Formula  Space group  System  Functional  Remark  Result
rhombohedral YOF  R-3m  Cd on Y's site  G0W0 from r2SCAN + r2SCAN relaxation energies  the carriers may be the host's own; a charge may not be stable; the host's gap may be too narrow; the carriers probably lie mostly on the host's atoms; not converged with the cell's size; not checked against measurements  transition level above valence band (+1/0) 1.88 eV
Al3YN4  #8  Ba atom occupying an Y lattice site, chemically ordered alloy  DD-RSH-CAM  this method missed its lab check  transition level above valence band (+1/0) 1.47 eV; transition level below conduction band (+1/0) 2.79 eV; transition level above valence band (0/-1) 1.91 eV; transition level below conduction band (0/-1) 2.35 eV
Zn7MgSe8  #216  Na atom occupying a Mg lattice site, chemically ordered alloy  r2SCAN with HSE06 band edges + a polaron self-interaction correction  may be too deep; the host's gap may be too narrow; this method missed its lab check  transition level above valence band (0/-1) 0.55 eV; transition level below conduction band (0/-1) 1.95 eV
Sn adsorbed on free-standing monolayer 1T-PtSe2  -  -  r2SCAN+rVV10 + SOC  such values missed their lab check  transition level above valence band (+2/+1) -0.32 eV; transition level below conduction band (+2/+1) 1.72 eV; transition level relative to the vacuum level (+2/+1) -6.08 eV; transition level above valence band (+1/0) 0.26 eV; transition level below conduction band (+1/0) 1.14 eV; transition level relative to the vacuum level (+1/0) -5.49 eV
extra Ir atom in porous organosilicate glass (SiCOH) with two methyl groups to three Si  -  averaged over the lowest-energy site in each cell  r2SCAN+rVV10 on r2SCAN geometries  not checked against measurements; the glass is a bond-switching model  transition level above valence band (+1/0) 2.89 eV; transition level above valence band (0/-1) 4.09 eV
sphalerite zinc telluride  -  Sb atom occupying a Zn lattice site, most stable configuration of each charge state  DD-r2SCAN  not checked against measurements  transition level above valence band (+1/0) 1.40 eV; pressure coefficient of the transition level's height above the valence band (+1/0) -33 meV/GPa; pressure coefficient of the transition level's depth below the conduction band (+1/0) 138 meV/GPa
zincblende zinc sulfide  #216  As atom occupying a Zn lattice site  r2SCAN with HSE06 band edges  the host's gap may be too narrow  transition level above valence band (+2/+1) 0.33 eV; transition level below conduction band (+2/+1) 3.05 eV; transition level above valence band (+1/0) 1.96 eV; transition level below conduction band (+1/0) 1.42 eV; transition level above valence band (0/-1) 2.71 eV; transition level below conduction band (0/-1) 0.66 eV
monoclinic hafnium oxide  -  complex of a S atom occupying an O lattice site and Cu at an interstitial site, most stable configuration of each charge state  HSE  not checked against measurements  transition level above valence band (+1/-1) 4.73 eV; pressure coefficient of the transition level's height above the valence band (+1/-1) 36 meV/GPa; pressure coefficient of the transition level's depth below the conduction band (+1/-1) -36 meV/GPa